First-principles data

| Compound | Symmetry | Theory | Result |
|---|---|---|---|
| CsBaMnS4 | P21/m | r2SCAN+rVV10 | electron effective mass mn* (density of states) 1.1 m0; 300 K effective density of conduction-band states NC 2.9e+19 cm^-3; gap to the next-higher conduction band in the same spin channel 0.20 eV; energy separation to the opposite-spin conduction band minimum 0.86 eV; hole effective mass mp* 1.7 m0; valence band DOS mass 1.7 m0 |
| NaInNpS₄ | Imma | r2SCAN+rVV10 | electron effective mass mn* (density of states) 8.9 m0; 300 K effective density of conduction-band states NC 6.6e+20 cm^-3; gap to the next-higher conduction band in the same spin channel 0.18 eV; hole effective mass mp* 8.6 m0; valence band DOS mass 11 m0; NV (300 K) 9.3e+20 cm^-3 |
| Li₂LaNpF₈ | I4̄ | DFT-r2SCAN | electron effective mass mn* (density of states) 34 m0; 300 K effective density of conduction-band states NC 5e+21 cm^-3; gap to the next-higher conduction band in the same spin channel 0.04 eV; valence band DOS mass 40 m0; NV (300 K) 6.3e+21 cm^-3; VB1–VB2 splitting in the spin channel of the VBM 0.05 eV |
| Ca₂PBr | R3̄m | r2SCAN+rVV10 | electron effective mass mn* (density of states) 1.2 m0; 300 K effective density of conduction-band states NC 3.1e+19 cm^-3; ΔE to next CB 1.46 eV; hole effective mass mp* 2.0 m0; valence band DOS mass 3.1 m0; NV (300 K) 1.3e+20 cm^-3 |
| KZnInCl₄ | P2₁/m | r2SCAN+rVV10 | electron effective mass mn* (density of states) 0.75 m0; 300 K effective density of conduction-band states NC 1.6e+19 cm^-3; ΔE to next CB 0.59 eV; hole effective mass mp* 1.6 m0; valence band DOS mass 2.7 m0; NV (300 K) 1.1e+20 cm^-3 |
| Li6Fe5O12 | C2 | r2SCAN+U | electron effective mass mn* (density of states) 2.7 m0; 300 K effective density of conduction-band states NC 1.1e+20 cm^-3; gap to the next-higher conduction band in the same spin channel 0.18 eV; energy separation to the opposite-spin conduction band minimum 1.06 eV; hole effective mass mp* 2.6 m0; valence band DOS mass 4.8 m0 |
| Ca₁₀AlTi₈NbSi₁₀O₅₀ | P1̄ | DFT-r2SCAN | electron effective mass mn* (density of states) 3.3 m0; 300 K effective density of conduction-band states NC 1.5e+20 cm^-3; ΔE to next CB 0.00 eV; hole effective mass mp* 4.0 m0; valence band DOS mass 2.9 m0; NV (300 K) 1.2e+20 cm^-3 |
| Ra₂GeF₈ | C2/m | DFT-r2SCAN | electron effective mass mn* (density of states) 0.50 m0; 300 K effective density of conduction-band states NC 8.9e+18 cm^-3; ΔE to next CB 1.99 eV; hole effective mass mp* 7.2 m0; valence band DOS mass 18 m0; NV (300 K) 1.9e+21 cm^-3 |
| Ba3MnPu2O9 | P-3m1 | r2SCAN+U | electron effective mass mn* (density of states) 24 m0; 300 K effective density of conduction-band states NC 2.9e+21 cm^-3; gap to the next-higher conduction band in the same spin channel 0.00 eV; hole effective mass mp* 7.2 m0; valence band DOS mass 10 m0; NV (300 K) 8.3e+20 cm^-3 |
| C₂H₅N₉O | P2₁/c | r2SCAN+rVV10 | electron effective mass mn* (density of states) 10 m0; 300 K effective density of conduction-band states NC 8.2e+20 cm^-3; ΔE to next CB 0.00 eV; hole effective mass mp* 7.0 m0; valence band DOS mass 6.1 m0; NV (300 K) 3.8e+20 cm^-3 |
| RbNdP4O12 | P21/c | DFT-r2SCAN | electron effective mass mn* (density of states) 0.58 m0; 300 K effective density of conduction-band states NC 1.1e+19 cm^-3; ΔE to next CB 0.43 eV; hole effective mass mp* 34 m0; valence band DOS mass 17 m0; NV (300 K) 1.8e+21 cm^-3 |
| AgPdO₂ | Pmna | DFT-r2SCAN | electron effective mass mn* (density of states) 4.4 m0; 300 K effective density of conduction-band states NC 2.3e+20 cm^-3; gap to the next-higher conduction band in the same spin channel 0.00 eV; hole effective mass mp* 1.4 m0; valence band DOS mass 4.0 m0; NV (300 K) 2e+20 cm^-3 |